First-principles data

- CaCl2, slab model of the (111) surface, about 8 Å thick, with F for the outermost Cl: PBE+D3 calculated band gap 4.7 eV